Computed values

According to r2SCAN, tetragonal KTaSi₂O₇ [#100] (gap: own, wavelength: 589, thickness: 500) has a computed energy of the absorption threshold above the fundamental gap of 0.17 eV, a computed Kane energy EP of the lowest direct interband transition of 0.00 eV, an index of refraction at 589 nm of 1.79 and a birefringence Δn at 589 nm of 0.089.
At the r2SCAN level, the (101̄2) facet of hexagonal Sr₂AlRhO₆ [#186] shows a surface formation energy of 1.23 J/m².
According to r2SCAN+rVV10, rhombohedral SnCl₃ [#167] has a mass density of 3.45 g/cc, a decomposition energy ΔEd (compound minus competing phases) of 103 meV atom⁻¹, a cohesive energy (E_coh) of 2.94 eV per atom and a DOS at the Fermi level of 0.41 per eV per atom.
According to PBEsol, the (102) surface of KTlS [Pnma] has a surface formation energy of 0.23 J/m².
According to r2SCAN, the (131) facet of orthorhombic ScWB₄ [#65] has a WF of 4.40 eV.
At the r2SCAN+rVV10 level, cubic NaTlSe [#216] shows a total magnetic moment per atom of 0.00 Bohr magnetons per atom.
According to r2SCAN, cubic Ba₂PtTiO₆ [#225] has a total magnetic moment per atom of 0.00 Bohr magnetons per atom.
According to PBEsol, hexagonal Hf₂Ta₂C₂SbP [#187] has a computed VBM–CBM gap of 0.00 eV.
According to HSE06, Nowotny–Juza lithium zinc phosphide (temperature: 300) has a largest principal value of the lattice thermal conductivity tensor at 300 K (HSE06, phonon BTE) of 9.18 W m-1 K-1, a Tr(κL)/3 of the isotope-pure crystal at 300 K from the phonon Boltzmann equation with HSE06 of 9.40 W m-1 K-1, a HSE06-BTE ratio of four-phonon to total scattering for heat-conducting modes at T = 300 K of 6.0 %, a mean free path above which phonons carry half of the heat at 300 K (Boltzmann transport, HSE06) of 128.4 nm, a HSE06 lattice thermal conductivity in the a direction at 300 K from the phonon BTE of 9.18 W m-1 K-1 and a b-axis lattice thermal conductivity at 300 K (HSE06, phonon BTE) of 9.18 W m-1 K-1.
According to Boltzmann equation in PET-OMat, on a structure that the potential relaxed and DFT didn't, hexagonal TlNdTe₂ [#194] (temperature: 300) has an average phonon thermal conductivity at 300 K from Boltzmann transport with an ML potential of 0.64 W m-1 K-1, a lattice thermal conductivity (LTC) along the highest-LTC direction, MLFF-based BTE, 300 K of 0.74 W m-1 K-1, a smallest principal value of the MLIP-based BTE lattice thermal conductivity tensor at 300 K of 0.43 W m-1 K-1, a κL,max/κL,min at 300 K (MLIP, BTE) of 1.73, an orientation-averaged phonon thermal conductivity at 300 K excluding phonon-isotope scattering (BTE with MLIP force constants) of 0.64 W m-1 K-1 and a MLIP-predicted mean relative line width of the phonon modes at 300 K from the Peierls-Boltzmann equation of 4.78 %.
At the r2SCAN+rVV10 level, tetragonal Tl₄BaSe₇ [#90] shows a computed VBM–CBM gap of 0.74 eV.
According to r2SCAN, rhombohedral LuHfN₂ [#166] has an electrical resistivity due to phonon scattering at 300 K in the direction of highest conductivity, calculated with r²SCAN of 11.20 micro-ohm cm, a resistivity anisotropy ρ_max/ρ_min (r2SCAN) of 1.08, a phonon-limited resistivity at 77 K from the Ziman formula (r2SCAN) of 1.11 micro-ohm cm, a temperature coefficient of the phonon-limited resistivity at 300 K in r2SCAN of 0.454 % per K, a Drude momentum relaxation time at T = 300 K calculated with r²SCAN of 9.3 fs and an unscreened plasma frequency ωp from the r²SCAN functional of 6.71 eV.
According to HSE06, with a core hole, monoclinic Fe₂Sb₄O(CO₂)₄F₂₄ [#5] (element: O) has a largest O 1s core-level shift between sites in HSE06 of 3.59 eV.
According to time-dependent LDA, orthorhombic Li₂Th₂Si₃ [#63] has a main peak position of the TDDFT energy-loss function of 15.3 eV.
According to r2SCAN+rVV10, trigonal ScNbTe₃ [#156] has a bulk modulus B of 39 GPa.
At the r2SCAN+rVV10 level, monoclinic GeSb₃O₆ [#4] shows a mass density of 5.68 g/cc, a decomposition energy ΔEd (compound minus competing phases) of 95 meV atom⁻¹ and a cohesive energy (E_coh) of 4.40 eV per atom.
At the r2SCAN level, tetragonal TiNb₂Al [#131] shows a computed VBM–CBM gap of 0.00 eV.
At the r2SCAN+rVV10 level, hexagonal Ac₅Sn₃O [#193] shows a shear modulus of 32 GPa and an E of 81 GPa.
At the r2SCAN+rVV10 level, orthorhombic CuAsTeSe [#26] shows a mass density of 5.73 g/cc and a cohesive energy (E_coh) of 3.19 eV per atom.
According to r2SCAN, NaLi3Cu2Sn2 [P-4m2] has an atomic volume of 16.5 Å³ per atom.
According to r2SCAN, orthorhombic La₂Pd₁₀PtGa₃Th₄O₁₀ [#63] has a mass density of 9.96 g/cc, a decomposition energy ΔEd (compound minus competing phases) of 68 meV atom⁻¹, a cohesive energy (E_coh) of 6.15 eV per atom and a DOS at the Fermi level of 0.21 per eV per atom.
At the r2SCAN+U+rVV10 level, trigonal NiS₂O₆F₂ [#147] shows a computed VBM–CBM gap of 4.58 eV.
At the r2SCAN+U, with HSE06's ε∞ level, orthorhombic MnTiO₄ [#26] shows a highest Γ-point phonon frequency including LO–TO splitting of 824 cm^-1 and a birefringence in the static limit of 3.31.
According to r2SCAN+rVV10, LiInTe2 [Pna21] has a ΔHf of -0.74 eV per atom.